Computed values

tetragonal Sm2Ru5Ga9 [I4/mmm] / DFT-r2SCAN / (ρλ)_max (worst transport axis): 44.6 ×10⁻¹⁶ Ω m²
rhombohedral LaPd6Al12 [R-3m] / DFT-r2SCAN / ε″ (interband, 0.5 eV): 69 / ε″ (interband, 0.75 eV): 53 / ε″ (interband, 1 eV): 36 / ε″ (interband, 1.25 eV): 32 / ε″ (interband, 1.5 eV): 30 / ε″ (interband, 2 eV): 27